Calculated properties

Task: estimate the HSE06@PBE result for calcium zirconium oxide (CaZrO₃) (P3m1).
Answer: calculated band gap 5.54 eV

Q: What does HSE06@PBE give for PbCd2S3 (Cc) (-1.2% uniaxial strain along [010])?
A: The calculated band gap is 2.57 eV.

Task: estimate the PBE+D3(BJ) result for ordered W₀.₅Mo₀.₅S₁.₇₅Se₀.₂₅ (Pm) (-1% uniaxial strain along [010]).
Answer: calculated band gap 0.79 eV

Q: What does PBEsol give for ordered Cd₀.₈Hg₀.₂Se (I4̄m2) (+1% biaxial strain in the (100) plane) (remark: doubtful: the gap is so narrow that the bands may be crossed or inverted)?
A: The calculated band gap is 0.07 eV.

Q: What does HSE06@PBE give for ordered In₀.₇₅Ga₀.₂₅Te₀.₃₇₅Se₀.₆₂₅ (Pm) (-2% biaxial strain in the (001) plane)?
A: The calculated band gap is 0.96 eV.

Task: estimate the HSEsol result for a sheet of HfSnS2Se2 (+1% uniaxial strain along a shortest lattice vector).
Answer: calculated band gap 0.29 eV

Task: estimate the PBEsol result for iridium platinum germanide (IrPtGe₂) (Pmn2₁) (at 3 GPa).
Answer: calculated band gap 0.00 eV

Task: estimate the PBE0@PBE result for WMo3Te8 (Pmm2) (+1% biaxial strain in the (010) plane).
Answer: calculated band gap 1.77 eV

Task: estimate the rSCAN result for Ge3Sn3N8 (P-6).
Answer: calculated band gap 1.20 eV

Task: estimate the LDA+U result for sodium iron niobium oxide (NaFeNb₂O₆) (P4/mmm) (at 10 GPa).
Answer: calculated band gap 0.00 eV

Q: What does GW (G0W0@PBE) give for NaLiS (P63/mmc)?
A: The calculated band gap is 4.77 eV.

Task: estimate the HSE06@PBE result for M'-LuTaO₄.
Answer: calculated band gap 6.05 eV

Q: What does PBE+SOC give for Lu₄PtAuAg₂ intermetallic (R3̄m)?
A: The calculated band gap is 0.00 eV.

Task: estimate the GW (G0W0@PBE) result for rutile SnO₂ (+2% biaxial strain in the (001) plane).
Answer: calculated band gap 1.53 eV
Experimentally, unstrained SnO2 (P42/mnm) has a band gap of 3.6 eV (bulk).

Task: estimate the HSE06@PBE result for lead aluminum tantalum oxide (Pb₂AlTaO₆) (P4/mmm) (+1% biaxial strain in the (001) plane, other dimensions held).
Answer: calculated band gap 3.01 eV

Task: estimate the PBEsol result for ordered GaAs₀.₂₅Sb₀.₇₅ (R3m) (+4.5% biaxial strain in the (0001) plane).
Answer: calculated band gap 0.00 eV
When unstrained GaAs0.25Sb0.75 (alloy, F-43m) is measured, the band gap is 0.68 eV (polycrystal, 300 K, optical).